Simulation summary

DFT-HSE06 predicts that Ti_i in Ge has a nearest-neighbor Ti-Ge distance (charge state +2) of 2.57 angstrom and a nearest-neighbor Ti-Ge distance (charge state +1) of 2.56 angstrom.